First-principles data

r2SCAN+U gives the (0001) surface of KScMo3O8 (space group P63mc) a surface energy of 0.25 J/m2.

r2SCAN+rVV10 gives CdRb2SiTe4(010) surface (space group C2) a surface energy of 0.18 J/m2.

r2SCAN+rVV10 predicts that the (211) surface of InSn2Br5 (space group I4/mcm) has a surface energy of 0.25 J/m2.

PBEsol gives the (110) surface of La3Cu3P4 (space group I-43d) (remark: perhaps lowered by a distortion) a surface energy of 1.03 J/m2.

r2SCAN gives Ti2AgLaO6(2-1-13) surface (space group R3) (remark: may be polar) a surface energy of 1.26 J/m2.

r2SCAN gives VLa3O7(131) surface (space group Cm) (remark: may be polar) a surface energy of 0.83 J/m2.

r2SCAN+rVV10 gives SnNa2GeBr6(11-23) surface (space group R3) a surface energy of 0.21 J/m2.

r2SCAN+rVV10 predicts that ordered AlSb0.25As0.75(110) surface (space group P-43m) has a surface energy of 0.88 J/m2.

r2SCAN+rVV10 predicts that IrNaSe2(10-11) surface (space group P-3m1) has a surface energy of 0.93 J/m2.

r2SCAN+rVV10 predicts that TcMo2(11-20) surface (space group P-3m1) has a surface energy of 3.22 J/m2.

r2SCAN+rVV10 predicts that MgGe2P2Cl2(0001) surface (space group R-3m) has a surface energy of 0.11 J/m2.

r2SCAN gives Ga2ZnGeP4(211) surface (space group I-42m) a surface energy of 0.98 J/m2.

r2SCAN predicts that Be2GeSiN4(100) surface (space group P-4m2) has a surface energy of 2.80 J/m2.

PBEsol gives a (01-15)-oriented surface of lithium metavanadate (LiVO3) (space group R3c) a surface energy of 0.70 J/m2.

r2SCAN predicts that Ga4Zn2Ir4OsRuGe4(010) surface (space group Pnn2) has a surface energy of 1.83 J/m2.

r2SCAN predicts that CuAl2-type NiTa2(301) surface (space group I4/mcm) (non-spin-polarized) has a surface energy of 3.06 J/m2.

r2SCAN gives the (112) surface of Li4Cu2O (space group P4/nmm) (remark: perhaps lowered by a distortion) a surface energy of 0.67 J/m2.

r2SCAN+D4 predicts that ZrTe2S(10-3) surface (space group P21/m) has a surface energy of 0.18 J/m2.

r2SCAN gives TiAcO3(100) surface (space group Pnma) a surface energy of 1.16 J/m2.

r2SCAN predicts that WZn3N4(100) surface (space group P-43m) has a surface energy of 1.83 J/m2.

r2SCAN gives BeNi4Si(310) surface (space group C2/m) (non-spin-polarized) a surface energy of 2.01 J/m2.

r2SCAN gives AlGaMgO4(210) surface (space group P4122) a surface energy of 1.56 J/m2.

r2SCAN gives V4CaO11(011) surface (space group Cmcm) a surface energy of 0.46 J/m2.

r2SCAN+rVV10 predicts that a (110)-oriented surface of oxygen monofluoride (OF) (space group C2/c) has a surface energy of 0.13 J/m2.

r2SCAN gives the (10-14) surface of Mg4V2O9 (space group P-3c1) a surface energy of 0.94 J/m2.

r2SCAN predicts that Al3Tc3Hf2Sc4(10-10) surface (space group P-3m1) has a surface energy of 1.99 J/m2.

r2SCAN gives TaTiB2(11-2) surface (space group P21/m) a surface energy of 3.53 J/m2.

r2SCAN+rVV10 gives Zn2AsI(102) surface (space group I-42d) a surface energy of 0.52 J/m2.

r2SCAN+rVV10 predicts that BiNd2O2(312) surface (space group Cmce) (remark: perhaps lowered by a distortion) has a surface energy of 0.95 J/m2.

r2SCAN gives SnHfTe3(111) surface (space group Fddd) a surface energy of 0.17 J/m2.

r2SCAN predicts that AlFe5VSi3(10-17) surface (space group R3m) (non-spin-polarized) (remark: may be polar) has a surface energy of 2.86 J/m2.

r2SCAN predicts that Cs2TiSnW2O16As2(11-20) surface (space group P3) has a surface energy of 0.49 J/m2.